crystal, system, method, remark, "Eth (thermochemical, 0 K) [eV]"
gas-phase negative-ion formation process YO + e⁻ → O⁻ + Y, -, r2SCAN-D4//ωB97X-D3(BJ), not checked against measurements; an atom's spin-orbit lowering may be too small, 5.88
the gas-phase dissociative electron attachment e⁻ + C2F5COF → CF3CF2CO⁻ + F, parent molecule: pentafluoropropionyl fluoride, ωB97M-V//ωB97X-D3(BJ), not checked against measurements, 3.29
gas-phase dissociative electron attachment e⁻ + MoO2Cl(NEtMe) → MoO2(NEtMe)⁻ + Cl, -, PBE0-D3(BJ)//ωB97X-D3(BJ), not checked against measurements, 2.92
gas-phase electron-impact dissociative ionization CF3CH2CH3 + e⁻ → C2H5⁺ + CF3 + 2e⁻, "parent molecule: 1,1,1-trifluoropropane", r2SCAN-D4//ωB97X-D3(BJ), -, 12.22
gas-phase dissociative electron attachment e⁻ + AlCl2(OEt) → AlCl(OEt)⁻ + Cl, -, r2SCAN-D4//ωB97X-D3(BJ), not checked against measurements, 3.20
gas-phase dissociative ionization e⁻ + GaMe2Et → GaMe2 + C2H5⁺ + 2 e⁻, -, PBE0-D3(BJ)//ωB97X-D3(BJ), not checked against measurements, 11.05
the gas-phase dissociative ionization e⁻ + nPrNH2 → CH3CH2CH2NH⁺ (rearranged) + H + 2 e⁻, parent molecule: propylamine, B2GP-PLYP-D3(BJ)//ωB97X-D3(BJ), this method's mean absolute error is over its lab check's limit, 9.30
the gas-phase ion-pair formation e⁻ + Zr(NEtMe)4 → Zr(NEtMe)3⁺ (rearranged) + NEtMe⁻ + e⁻, -, r2SCAN-D4//ωB97X-D3(BJ), not checked against measurements, 7.77
gas-phase dissociative electron attachment e⁻ + MoO2Cl(NEt2) → MoOCl(NEt2) + O⁻, -, PBE0-D3(BJ)//ωB97X-D3(BJ), not checked against measurements; a ground state's spin is unsure, 4.97
gas-phase ion-pair formation e⁻ + SbH2Me → SbHMe⁺ + H⁻ + e⁻, -, PBE0-D3(BJ)//ωB97X-D3(BJ), not checked against measurements, 10.19
V(SH)⁺ + SH + 2e⁻ channel in electron ionization of gas-phase V(SH)2, -, B2GP-PLYP-D3(BJ)//ωB97X-D3(BJ), not checked against measurements, 10.42
gas-phase dissociative electron attachment e⁻ + InF3(PMe3) → InF2(PMe3)⁻ + F, -, r2SCAN-D4//ωB97X-D3(BJ), not checked against measurements, 2.57
the gas-phase dissociative ionization e⁻ + LaF2 → LaF + F⁺ + 2 e⁻, -, ωB97M-V//ωB97X-D3(BJ), not checked against measurements; spin-contaminated, 24.01
the gas-phase dissociative ionization e⁻ + MgCl(OEt) → Mg(OEt)⁺ + Cl + 2 e⁻, -, r2SCAN-D4//ωB97X-D3(BJ), not checked against measurements, 12.06
H-loss channel forming Zn(OH)⁻ in DEA to gaseous ZnH(OH), -, PBE0-D3(BJ)//ωB97X-D3(BJ), not checked against measurements, 1.85
the gas-phase dissociative ionization e⁻ + W(NtBu)(NMe2) → W(NMe2)⁺ + NtBu + 2 e⁻, -, PBE0-D3(BJ)//ωB97X-D3(BJ), not checked against measurements; a ground state's spin is unsure, 11.53